First-principles data

| Crystal | Space group | Functional | Remark | σ3/τ (undoped, 300 K) [×10¹⁸ per Ω m s] | σ3/τ (undoped, 600 K) [×10¹⁸ per Ω m s] | σ3/τ (undoped, 900 K) [×10¹⁸ per Ω m s] |
|---|---|---|---|---|---|---|
| RbSc5Te8 | C2/m | r²SCAN+SOC | The undoped crystal's own electrons and holes change the coefficient by 10 μV/K or more up to 10¹⁹ per cm³ at 600 K and up to 10¹⁹ at 900 K, and the second set's often at heavier doping and lower temperature too. Those values hang on the gap, and on giving electrons and holes the same relaxation time. r2SCAN usually makes a gap too narrow. HSE06 gives these bands a gap of 0.71 eV | 0.00072 | 0.065 | 0.36 |